r2SCANh gives Ba₂SrSi₃O₉ (R-3m) (remark: doubtful: it includes the strain energy of another functional's geometry) a mixing energy relative to BaSiO₃ and SrSiO₃ in the R-3m structure of 12.62 meV atom⁻¹.